{"formula": "bilayer of α-In2Se3-type Ga2Te3 (fourfold side down) on α-In2Se3-type Ga2Te3 (fourfold side up) in AcBbA BaAcB stacking", "case": "site order: bottom to top, uppercase = anion", "xc": "optB86b-vdW", "remark": "not checked against measurements; rough, as the gap is nearly or fully closed; a layer's own planes slip at some shifts, so it may keep its form only by symmetry", "rigid-layer shear mode frequency [cm⁻¹]": 10.6, "interlayer breathing frequency ω_LB in the rigid-layer model [cm⁻¹]": 19.4}
{"formula": "bilayer of BiTeBr (Br-Bi-Te from the bottom) on BiTeBr (Te-Bi-Br from the bottom) in AbC BcA stacking", "case": "site order: bottom to top, uppercase = anion", "xc": "optB86b-vdW", "remark": "not checked against measurements", "rigid-layer shear mode frequency [cm⁻¹]": 11.5, "interlayer breathing frequency ω_LB in the rigid-layer model [cm⁻¹]": 21.5}